First-principles data

Calculations on ordered Ga0.5Al0.5Sb [P3m1, trigonal] with HSE yield a calculated VBM–CBM gap of 0.85 eV.
With mBJ, we obtain for tetragonal PbTiO3 [P4mm, tetragonal] a calculated VBM–CBM gap of 2.33 eV.